First-principles data

[DFT (PBEsol)] Mo5Ti2(0001) slab (R-3m), film thickness 19.1 Å: work function Φ = 4.03 eV
[r2SCAN meta-GGA] Co2La3N3Si2(1 0 0) slab (I4/mmm), film thickness 3.8 Å: work function Φ = 2.40 eV
[DFT (PBEsol)] CaMgSb(1 0 0) slab (I4/mmm), film thickness 8.8 Å: work function Φ = 3.66 eV
[HSE06 hybrid DFT] Mg2Sr3(1 0 1) slab (P4/mmm), film thickness 12.3 Å: work function Φ = 2.82 eV
[r2SCAN meta-GGA] AsN2S2Y6(1 1 0) slab (C2/m), film thickness 5.3 Å: work function Φ = 2.98 eV
[HSE06 hybrid DFT] CaNiGe (P4/nmm), (100) surface, 10.3 Å film: work function Φ = 3.25 eV
[mBEEF] V2Mo2C3 (C2/m), (001) surface, 10.2 Å film: work function Φ = 3.58 eV
[DFT (PBEsol)] Ir4Mo5Rh(1 1 0) slab (P4/mmm), film thickness 5.8 Å: work function Φ = 4.74 eV
[DFT-LDA] Mn3PtS8 (R-3m), sheet, 2 layers: work function Φ = 5.99 eV
[HSE06 hybrid DFT] TaIr3 (R-3m), (0001) surface, 17.8 Å film: work function Φ = 5.55 eV
[HISS] In3MgSn2(0 1 0) slab (Cmmm), film thickness 14.3 Å: work function Φ = 4.26 eV
[DFT-LDA] CS2Se3Y6(1 0 0) slab (C2/m), film thickness 9.5 Å: work function Φ = 2.83 eV
[HSEsol] PtGe2 (Pnnm), (110) surface, 16.9 Å film: work function Φ = 4.48 eV
[rev-vdW-DF2] CsPdRbSe2(1 0 0) slab (Imm2), film thickness 15.3 Å (remark: doubtful): work function Φ = 2.69 eV
[r2SCAN meta-GGA] Au5Bi4Cu(1 1 0) slab (I4), film thickness 18.2 Å: work function Φ = 4.32 eV
[r2SCAN meta-GGA] GaPd2Sc(1 1 0) slab (Fm-3m), film thickness 6.7 Å: work function Φ = 4.12 eV
[DFT-LDA] GeNiV(0 1 0) slab (P21/m), film thickness 12.1 Å: work function Φ = 4.85 eV
[r2SCAN meta-GGA] HfPd6Zn5(0 1 0) slab (Cmmm), film thickness 12.0 Å: work function Φ = 4.44 eV
[vdW-DF] L12 MnNi3 (Pm-3m), (311) surface, 6.3 Å film: work function Φ = 4.05 eV
[DFT (PBEsol)] Ag2Al(1 0 0) slab (P4/nmm), film thickness 7.1 Å: work function Φ = 4.04 eV
[HSE06 hybrid DFT] AgAu2Pd3Sn6(1 0 0) slab (C2/m), film thickness 6.6 Å: work function Φ = 4.53 eV
[HSE06 hybrid DFT] Pt4Ni3Ga (I4/mmm), (100) surface, 3.8 Å film (remark: doubtful: the cells may be in different spin or electronic states, so their differences needn't come from the stated change): work function Φ = 5.00 eV
[DFT (PBEsol)] La5NS4(1 1 0) slab (I4/mmm), film thickness 5.7 Å: work function Φ = 2.27 eV
[r2SCAN+rVV10] IrMgNiSc(1 1 0) slab (F-43m), film thickness 8.8 Å: work function Φ = 4.03 eV